Ru (space group Im-3m) was studied in DFT-PBEsol, where its density of states within about 0.2 eV of the Fermi level equals 1.865 states/eV per atom and its energy relative to the hcp structure equals 664.2 meV/atom.
Ba$_{2}$MnHgS$_{4}$ (space group P4/mmm, no. 123) (+1.5% shear deformation between [100] and [001]) was studied in DFT-PBE, where its density of states within about 0.2 eV of the Fermi level equals 0.239 states/eV per atom, its spin polarisation near the Fermi level equals -71.21 %, its largest spin moment on one atom equals 3.656 μB, its energy relative to the unstrained cell equals 0.067 meV/atom and its shear stress equals 0.048 GPa.